Calculated properties

Crystal	Space group	System	Functional	Result
YAg(SeO$_4$)$_2$	#148	-	DFT-HSE06	ε$_{inf}$ 3.06; index of refraction 1.75; n$_{max}$ − n$_{min}$ 0.009; normal-incidence reflectivity from ε$_∞$ 0.074; electronic polarizability α$_e$ 16.3 Å³ per formula unit
MgS$_2$	#205	for T = 600 K	DFT-r2SCAN	frequency ω at which the normalized cumulative κ$_L$ reaches 50% 96 cm⁻¹; frequency ω at which the normalized cumulative κ$_L$ reaches 90% 211 cm⁻¹
Mg$_3$ZnO$_4$	#166	-	DFT-r2SCAN	Mg root mean square displacement (1D RMSD) at 0 K 0.047 Å; Zn root mean square displacement (1D RMSD) at 0 K 0.040 Å; O root mean square displacement (1D RMSD) at 0 K 0.052 Å
Ba$_2$Hf$_3$S$_8$	#12	for T = 600 K	r2SCAN+rVV10	50% thermal conductivity accumulation frequency at 100 nm grain size 37 cm⁻¹; 90% thermal conductivity accumulation frequency at 100 nm grain size 113 cm⁻¹